Simulation summary

Task: estimate the BLYP result for a neutral Ni-on-Cr antisite in CrNi3Te4 (space group P-43m) (32-atom cell).
Answer: DOS within ~0.4 eV of E_F 0.806 states/eV per atom, degree of spin polarisation around E_F -0.48 %, total magnetization of the cell 1.094 Bohr magnetons and largest local spin magnetic moment μ_spin 0.707 Bohr magnetons

Q: What does MACE-MPA-0 (machine-learned potential) give for MoInO₄ (space group I4₁md)?
A: The bulk modulus B_0 is 182 GPa.

Q: What does PET-OMat-S (machine-learned potential) give for the Cd₂HgSSe₂(11-20) surface (space group P3m1) (6.4-Å-thick slab)?
A: The surface formation energy is 0.26 J/m2.

Task: estimate the HSE result for an Au-for-Mg substitution (AuMg) in MgCN₂ (space group P6₃/mmc) (1 out of 18).
Answer: calculated largest gap near E_F 2.064 eV, calculated energy separation between the highest filled and lowest empty states 1.476 eV, total magnetization of the cell 1 Bohr magnetons and largest local spin magnetic moment μ_spin 0.464 Bohr magnetons

Q: What does HSE give for a Cl-for-O substitution (ClO) in Ra₂ScPtO₆ (space group Fm-3m) (1 out of 24) (remark: doubtful: the cells may be in different spin or electronic states, so their differences needn't come from the stated change)?
A: The energy of substitution is 0.38 eV.

Q: What does rVV10 give for a neutral Te-on-S antisite (site 1 of 3) in Ga4TeS3 (space group P3m1) (32-atom cell, from the pure elements)?
A: The defect formation enthalpy ΔH_f is 0.93 eV.

Task: estimate the PET-OMat-S (machine-learned potential) result for RbMnCl₃ (space group P4/mbm) (remark: not the ground state).
Answer: bulk modulus B_0 32 GPa

Q: What does TM give for a Fe-for-Si substitution (FeSi) in C40 CrSi₂ (space group P6₂22) (1 out of 18)?
A: The calculated energy separation between the highest filled and lowest empty states is 0.000 eV.